Formula; Space group; expt.; Method; Heat of formation [eV/atom]
Pm2ScRhO6; P21/c; -; DFT-r2SCAN; -3.09
InSr2TeO6; P21/c, monoclinic; -; DFT-r2SCAN; -2.17
Al5RuZr; P4/mmm, tetragonal; -; DFT-r2SCAN; -0.59
In3Ti5; Fmmm, orthorhombic; -; DFT-r2SCAN; -0.20
Fr2In2Te6O16; P-1, triclinic; -; DFT-r2SCAN; -1.38
MgNa3Cs3Br8; R-3m, rhombohedral; -; r2SCAN+rVV10; -1.83
Ba(ClO3)2; Fdd2; Ba(ClO3)2 (phase not stated): formation enthalpy = -176.6 kcal/mol, or -0.8509 eV/atom (291 K); DFT-r2SCAN; -0.87
NaCmPo2; R-3m, rhombohedral; -; r2SCAN+rVV10; -1.20